r2SCAN+rVV10 predicts that PhSH adsorbed on Mo(110), with half a layer of O in threefold hollows (2×1) (associative (non-dissociative) adsorption at 0.89 nm⁻²) has a net atoms-in-molecules (Bader) charge on the adsorbate of 0.15 e and a work function shift upon adsorption of -0.91 eV.
rev-vdW-DF2 predicts that atomic H adsorbed on Al-terminated RuAl(100) precovered with 22.3 Ru per nm² (1.07 nm² cell) (remark: the surface itself rearranges; the layer rearranges into a lower form than its reference; the layer is metastable) has a net QTAIM charge on the adsorbate of -0.26 e, an adsorbate-induced work function change of -0.02 eV and a highest harmonic vibrational frequency of the adsorbate of 1344 cm-1.